Calculated properties

Mg2SiO4 (P-3m1, no. 164) by MGGAC → absorption edge at α = 10 μm⁻¹ 7.344 eV, reflectivity R(λ = 589 nm) 5.397 %, RI at 589 nm 1.605, imaginary refractive index (589 nm) 0.000, RI at 193 nm 1.813, imaginary refractive index (193 nm) 0.009; vs experiment: Mg2SiO4 (olivine): refractive index 1.651 (at 589 nm, mean index)
AgAuSiSSe2 (P21, no. 4) by HSE (remark: doubtful: the cells may differ in a second way, such as a distortion that only some of them made, so their differences needn't come from the stated change) → absorption edge at α = 10 μm⁻¹ 3.631 eV, reflectivity R(λ = 589 nm) 16.49 %, RI at 589 nm 2.368, imaginary refractive index (589 nm) 0.000, RI at 193 nm 1.926, imaginary refractive index (193 nm) 1.514
tetragonal double perovskite Sr2ZnWO6 by GAM → absorption edge at α = 10 μm⁻¹ 3.503 eV, reflectivity R(λ = 589 nm) 17.05 %, RI at 589 nm 2.406, imaginary refractive index (589 nm) 0.000, RI at 193 nm 1.998, imaginary refractive index (193 nm) 0.850
Li2BaSiO4 (I-42m, no. 121), -1% biaxial strain in the (100) plane by GGA-PBEsol → absorption edge at α = 10 μm⁻¹ 5.984 eV, reflectivity R(λ = 589 nm) 9.098 %, RI at 589 nm 1.864, imaginary refractive index (589 nm) 0.000, RI at 193 nm 2.411, imaginary refractive index (193 nm) 0.260
Pb3SnSe3Te (Amm2) by CAM-B3LYP (remark: doubtful: the step to a band edge, which was taken from another method's bands, may not hold here) → absorption edge at α = 10 μm⁻¹ 3.298 eV, reflectivity R(λ = 589 nm) 33.38 %, RI at 589 nm 3.736, imaginary refractive index (589 nm) 0.000, RI at 193 nm 1.268, imaginary refractive index (193 nm) 3.465
CaIrO3-type MgGeO3, +1% biaxial strain in the (100) plane by GGA-PBEsol → absorption edge at α = 10 μm⁻¹ 4.312 eV, reflectivity R(λ = 589 nm) 12.43 %, RI at 589 nm 2.089, imaginary refractive index (589 nm) 0.000, RI at 193 nm 2.345, imaginary refractive index (193 nm) 0.430; vs experiment: unstrained MgGeO3 (phase not stated): refractive index 1.755 (at 589 nm, middle principal value)
ZnCu2SiTe3S (Pc, no. 7) by M06-SX → absorption edge at α = 10 μm⁻¹ 2.813 eV, reflectivity R(λ = 589 nm) 28.34 %, RI at 589 nm 3.264, imaginary refractive index (589 nm) 0.195, RI at 193 nm 2.231, imaginary refractive index (193 nm) 2.228
PbN3Br (P21/m, no. 11), on the lattice of PbN3Cl by r²SCAN → absorption edge at α = 10 μm⁻¹ 3.332 eV, reflectivity R(λ = 589 nm) 20.64 %, RI at 589 nm 2.665, imaginary refractive index (589 nm) 0.000, RI at 193 nm 1.804, imaginary refractive index (193 nm) 1.825
Pb2CdSn3S6 (C2/m, no. 12) by HSE → absorption edge at α = 10 μm⁻¹ 1.602 eV, reflectivity R(λ = 589 nm) 50.46 %, RI at 589 nm 5.325, imaginary refractive index (589 nm) 1.729, RI at 193 nm 1.010, imaginary refractive index (193 nm) 1.929
Li3N (P6/mmm, no. 191) by mBJ → absorption edge at α = 10 μm⁻¹ 3.170 eV, reflectivity R(λ = 589 nm) 13.26 %, RI at 589 nm 2.145, imaginary refractive index (589 nm) 0.000, RI at 193 nm 1.101, imaginary refractive index (193 nm) 0.418; vs experiment: refractive index 2.12 (at 589 nm, only one index listed)
In3GaP3As (Cm, no. 8) by HSE → absorption edge at α = 10 μm⁻¹ 2.512 eV, reflectivity R(λ = 589 nm) 31.23 %, RI at 589 nm 3.520, imaginary refractive index (589 nm) 0.209, RI at 193 nm 1.804, imaginary refractive index (193 nm) 2.762
InWN3 (Pmc21, no. 26), on the lattice of YWN3 by GGA-PBEsol → absorption edge at α = 10 μm⁻¹ 1.768 eV, reflectivity R(λ = 589 nm) 43.15 %, RI at 589 nm 4.246, imaginary refractive index (589 nm) 1.535, RI at 193 nm 2.268, imaginary refractive index (193 nm) 1.947
Mg2PN3 (Cmce, no. 64) by GGA-PBEsol → absorption edge at α = 10 μm⁻¹ 4.982 eV, reflectivity R(λ = 589 nm) 15.43 %, RI at 589 nm 2.293, imaginary refractive index (589 nm) 0.000, RI at 193 nm 2.914, imaginary refractive index (193 nm) 1.165
BeMnS2 (I-42d, no. 122) by HSE → absorption edge at α = 10 μm⁻¹ 4.321 eV, reflectivity R(λ = 589 nm) 16.02 %, RI at 589 nm 2.334, imaginary refractive index (589 nm) 0.000, RI at 193 nm 2.813, imaginary refractive index (193 nm) 0.698
MgLa2ZrO6 (R-3, no. 148), +1.5% biaxial strain in the (0001) plane, other dimensions held by HSE → absorption edge at α = 10 μm⁻¹ 6.530 eV, reflectivity R(λ = 589 nm) 11.37 %, RI at 589 nm 2.017, imaginary refractive index (589 nm) 0.000, RI at 193 nm 2.800, imaginary refractive index (193 nm) 0.082
LiBSe2 (I-42d, no. 122), -1.5% uniaxial strain along [001], other dimensions held by HSE → absorption edge at α = 10 μm⁻¹ 4.773 eV, reflectivity R(λ = 589 nm) 17.82 %, RI at 589 nm 2.461, imaginary refractive index (589 nm) 0.000, RI at 193 nm 3.156, imaginary refractive index (193 nm) 1.793